First-principles data

silicon (Si), nearest-neighbor Se_Si–Ni_i pair, lowest-energy configuration for each charge state
functional: r²SCAN
(+/2+) CTL above the VBM: 0.12 eV
∂(ε(+2/+1) − E_VBM)/∂P: -5 meV/GPa
pressure coefficient of the depth of the (+2/+1) charge transition level below the conduction band edge: -13 meV/GPa